Computed values

Ca4Ti2SiGeO12 (space group I4/mmm) | MACE-MPA-0+D3(BJ) (machine-learned potential) (remark: doubtful: the cell and its end members may not have kept one structure) | energy of mixing from Ca2TiSiO6 and Ca2TiGeO6 in the P4/mmm structure -1.541 meV/atom